DFT results

Formula & System & Method & Remark & E_a from the adsorbed reactant [eV] \\
\hline
reaction Ir(C2H4)2(Cp)* → Ir(cyclo[CCHCHCHCH])(C2H4)2* + H* on Ir(111) precovered with 5.6 NH per nm² & 1.61 nm² cell & RPBE//rev-vdW-DF2 & the layer rearranges into a lower form than its reference; counts from the reactant's rearranged layer; the search may have missed a lower arrangement of the layer; the reactant is unbound in this method, so this means little & 1.30 \\
reaction MoO2(CH3C(O)CHC(CH2)O)(acac)* → MoO2(acac)* + CH3C(O)CHC(CH2)O* on Mo(111) & acac: acetylacetonate & rev-vdW-DF2 & this method missed its lab check & 0.67 \\